Calculated properties

1. the reaction AlF2I* → AlFI* + F* on Al/Ir-terminated IrAl(110): optB88-vdW//rev-vdW-DF2 (remark: the same calculation in rev-vdW-DF2 missed its lab check; a pose with a barely broken bond is lower) activation barrier from the adsorbed reactant 1.01 eV
2. gallium mononitride, Ag_i center, overall spin moment 1 μB when the defect charge is +2, 0 μB when it is +1: r2SCAN (remark: one charge would lose its carrier to a band; such energies were too low in their lab check) vertical emission energy if radiative (electron capture at charge +2) 2.09 eV, vertical photoionization energy (hole release from charge +2) 0.28 eV
3. gas-phase ion-pair formation e⁻ + Ir(allyl)(CO) → Ir(CO)⁻ + allyl⁺ + e⁻: r2SCAN-D4//ωB97X-D3(BJ) (remark: not checked against measurements) thermochemical threshold energy at 0 K 9.91 eV
4. reaction H2O + SiF3(OB(OH)2) → B(OH)3 + SiF3(OH) in aqueous solution, un-ionized molecules at 1 M in pure water, without explicit solvation: ωB97M-V/C-PCM//B3LYP-D4 (remark: checked against only a few measurements) Gibbs energy of reaction at 25 °C -14.0 kJ/mol